Hg4SnSeTe4 (R3m)
functional: DFT-LDA
remark: doubtful
density of states within about 0.2 eV of the Fermi level: 0.349 states/eV per atom

lead niobium zirconium oxide (Pb2NbZrO6) (P4/mmm)
functional: GGA-PBE
density of states within about 0.2 eV of the Fermi level: 0.351 states/eV per atom

Mo3Ag intermetallic (P2/m)
functional: GGA-PBEsol
density of states within about 0.2 eV of the Fermi level: 0.805 states/eV per atom
mean Fermi velocity: 3.878 10⁵ m/s

nickel disilicide (NiSi2) (Fm-3m)
functional: PW91
density of states within about 0.2 eV of the Fermi level: 0.305 states/eV per atom
mean Fermi velocity: 6.907 10⁵ m/s